Calculated properties

Within r2SCAN+SOC, Rb2PbMgF6 in Fm-3m is found to have a r²SCAN energy gap with spin-orbit interaction of 4.95 eV.
Within r2SCAN+SOC, HeZn6O6 in No. 200 is found to have a r²SCAN energy gap with spin-orbit interaction of 1.73 eV.